| compound | space group | system | theory | remark | result |
|---|---|---|---|---|---|
| Ge5Si | P3m1 | at 1.5 GPa | GFN1-xTB (tight binding) | without LO-TO splitting | highest zone-center phonon frequency 331 cm⁻¹ |
| A15 Nb3Sb | - | (001) biaxial strain, ε = +0.8% | SevenNet-l3i5 (machine-learned potential) | - | energy relative to the unstrained cell 2.131 meV/atom; mean in-plane stress, positive in tension 2.253 GPa |
| BaZrIn6 | P4/mmm | - | PET-MAD-S 1.6 (machine-learned potential) | - | formation energy -0.33 eV per atom |
| ZrSnSSe3 | - | 2D sheet, uniaxial strain of +3.6% parallel to the shortest primitive vector | vdW-DF-C09 | - | uniaxial stress, positive in tension 1.638 N/m |